{"compound": "Ca3PdAs2", "space_group": "No. 62", "method": "HSE06", "calculated Eg [eV]": 0.70}
{"compound": "Sc5Al", "space_group": "No. 63", "method": "r2SCAN", "mean atomic volume [Å3/atom]": 22.9}
{"compound": "Ni6GaSi", "space_group": "P4/mmm", "method": "r2SCAN", "minimum swap energy ΔE_swap over pairs of unlike atoms [eV]": 0.12}
{"compound": "CoAl31Bi16P16", "space_group": "C2", "method": "r²SCAN+rVV10", "formation enthalpy [eV atom⁻¹]": -0.27}
{"compound": "Mn3In2Cl8", "space_group": "No. 12", "method": "r²SCAN+U+rVV10", "elastic shear modulus [GPa]": 5, "E-modulus [GPa]": 14}
{"compound": "LaBN2", "space_group": "No. 2", "system": "(1 -2 0) face", "method": "r2SCAN", "surface energy [J m⁻²]": 1.23}
{"compound": "Sr2Ag2ZrS5", "space_group": "No. 12", "method": "HSE06", "calculated Eg^dir [eV]": 1.47, "calculated band gap in the presence of spin-orbit coupling [eV]": 1.15}
{"compound": "NaGaGeS4", "space_group": "P21/c", "method": "HSE06", "calculated Eg^dir [eV]": 3.92, "calculated band gap in the presence of spin-orbit coupling [eV]": 3.82}